Simulation summary

When HfZr2TiS6O2 in C2 is calculated with WC (remark: doubtful: the cell and its end members may not have kept one structure), the mixing enthalpy with respect to C222 HfZr2TiO8 and C222 HfZr2TiS8 is 211.2 meV/atom.